Simulation summary

K3Ta2NbO9 in Cmmm, neutral Ta vacancy, 30-atom cell | GGA-PBEsol | calculated maximum bandgap in the neighbourhood of the Fermi energy 2.486 eV | calculated occupied-unoccupied gap 0.000 eV
La2Pd6Al in P-3m1, (10-10) surface, 19.8 Å film | GGA-PBEsol | calculated energy gap 0.0 eV
Mg6InGa5 in No. 12, (010) surface, 19.3 Å film | PET-MAD-S 1.6 (machine-learned potential) (remark: doubtful) | surface energy γ 0.7 J/m²
Fe4CoPt3 in No. 12, Pd dopant on a Pt site (Pd_Pt) (next to 4 Co and 8 Fe), 1 in 12 | r²SCAN (remark: doubtful: the cells may differ in a second way, such as a distortion that only some of them made, so their differences needn't come from the stated change) | density of states within about 0.4 eV of the Fermi energy 0.586 states/eV per atom | spin polarisation in the vicinity of the Fermi level -57.66 % | total magnetic moment per cell 61.32 μ_B | maximum spin magnetic moment on a single atom 3.284 μ_B
TaCo4Ga3 in No. 139, (100) surface, 4.1 Å film | PBEsol+SOC | WF 4.8 eV
Y3ScAg2 in No. 123, (101) surface, 13.6 Å film | r²SCAN | WF 3.4 eV
Y5IrRhO12 in C2 | optPBE-vdW | density of states within about 0.4 eV of the Fermi energy 0.382 states/eV per atom | spin polarisation in the vicinity of the Fermi level 3.55 % | maximum spin magnetic moment on a single atom 0.767 μ_B
CsRbCa2Bi2 in No. 99, neutral vacancy on the Cs sublattice (V_Cs), 24-atom cell | GGA-PBEsol (remark: doubtful) | total magnetic moment per cell 0.474 μ_B | maximum spin magnetic moment on a single atom 0.055 μ_B
Ba3Mn2CoO9 in No. 160, neutral vacancy on the Ba sublattice (V_Ba) (site 1 of 3), 30-atom cell | AM05 | density of states within about 0.4 eV of the Fermi energy 0.515 states/eV per atom | spin polarisation in the vicinity of the Fermi level -33.58 % | total magnetic moment per cell 3.296 μ_B | maximum spin magnetic moment on a single atom 2.463 μ_B
NbWCo4 in No. 216 | r²SCAN+rVV10 | total magnetic moment per atom 1.3 Bohr magnetons per atom
Hf2Mn3Ge in No. 194 | GGA-PBEsol (remark: doubtful: the cell is unstable against strain in DFT) | elastic constant C11 153.3 GPa | elastic constant C12 266.3 GPa | elastic constant C13 134.9 GPa | elastic constant C33 345.7 GPa | elastic constant C44 85.92 GPa
Sc2NiAg in No. 123, (110) surface, 9.0 Å film | r²SCAN | WF 3.4 eV
TiCo2Al2 in No. 160, Au dopant on a Co site (Au_Co) (next to 6 Al and 6 Co), 1 in 14 | PET-OMat-S (machine-learned potential) | substitution energy -0.1 eV
pyrite lithium superoxide, (001) surface, 12.0 Å film | HSE | calculated energy gap 0.0 eV
Ti6VFe2Pt3N3 in No. 12 | PBEsol+DMFT | max. long-lived d moment (PM state) 1.153 μ_B | largest instantaneous d-shell moment m_inst 2.118 μ_B | mass enhancement m*/m 1.784
K2MgGeS4 in No. 5 | GGA-PBEsol | formation energy from the elements -1.1 eV atom⁻¹
ScAuZnIn in F-43m, Hg substituting for Zn, 1 in 8 | optPBE-vdW (remark: doubtful: it includes the strain energy of another functional's geometry) | substitution energy 0.3 eV
In6GaP4As3 in No. 8, neutral H at an interstitial site (H_i), 28-atom cell, from the pure elements | r²SCAN | energy of formation 1.4 eV
MgCd5Te6 in No. 146, neutral vacancy on the Cd sublattice (V_Cd) (site 3 of 3), 24-atom cell, from the pure elements | r²SCAN+D3(BJ) | energy of formation 3.1 eV
Fe4PdPtB4 in No. 83 | GGA-PBEsol | cell volume per atom 9 Å^3/atom
IrNi3B2, slab cut parallel to the (100) plane, about 11 Å thick ({111} on the underlying cubic axes), with Co for the outermost Ir | GGA-PBEsol | WF 4.7 eV
Pt4In in I4/m | GGA-PBEsol | elastic constant C33 289.4 GPa | elastic constant C44 61.16 GPa | ν (Hill average) 0.394 | longitudinal wave velocity of the polycrystalline aggregate 4.027 km/s | S-wave velocity of the polycrystalline material 1.683 km/s | ΘD (elastic) 225.7 K
NaLi3B4C4 in No. 187 | PET-OMAD-S (machine-learned potential) | cell volume per atom 8 Å^3/atom
Mg3Y3Pd2Au in P-62m, (10-10) surface, 6.4 Å film | HSE | calculated energy gap 0.0 eV